Calculated properties

hexagonal RbCdP (space group P6̄m2)
functional: r²SCAN+rVV10
Cd–P nearest-neighbor distance: 2.53 Å
Rb–Cd nearest-neighbor distance: 3.67 Å

trigonal Sc₂MgAu₃ (space group P3̄m1)
functional: r2SCAN
atomic volume: 18.8 Å3/atom